Computed values

Ca6NiRhCu2 (space group Pm); r²SCAN; E_form -0.1 eV per atom
Au3S4Ta (space group P-43m); HSE06; E_form -0.4 eV per atom
As2Ga3InN2 (space group P3m1); PBEsol; E_form 0.0 eV per atom
K2In2AsP (space group P-1); r2SCAN+D3(BJ); E_form -0.6 eV per atom
AlGaMgSSe2Te (space group P1); PET-OMat-S (machine-learned potential); E_form -0.8 eV per atom
Mg3SnSe4 (space group I-42m); PBEsol; E_form -0.9 eV per atom
CuNiSiZn2 (space group P2/m); HSE06; E_form -0.2 eV per atom
CoGe2Ti (space group P4/nmm); PET-OMat-S (machine-learned potential); E_form -0.4 eV per atom
SnGe2Si3C2 (space group Pm); HSE06 (remark: doubtful: it includes the strain energy of another functional's geometry); E_form 0.7 eV per atom
Ba2O6SrW (space group C2/m); HSE06; E_form -2.8 eV per atom
CdCu2S2Se2Si (space group Fmm2); PBEsol; E_form -0.5 eV per atom
CuAg3Cd2Ge2Te8 (space group C2); TM (remark: doubtful: it includes the strain energy of another functional's geometry); E_form -0.1 eV per atom
Mg5Zr4 (space group I4/mmm); r²SCAN; E_form 0.0 eV per atom
PtTa8 (space group I4/mmm); r2SCAN+SOC (remark: doubtful: it includes the strain energy of another functional's geometry); E_form -0.2 eV per atom
Pd6TiY (space group Pmm2); SevenNet-l3i5 (machine-learned potential); E_form -0.7 eV per atom
Sb2Se5Sn2 (space group P-3m1); vdW-DF3-opt1 (remark: doubtful: it includes the strain energy of another functional's geometry); E_form -0.3 eV per atom [lab value: Sb2Se5Sn2 (phase not stated): formation enthalpy -0.3899 eV/atom (298 K, EMF)]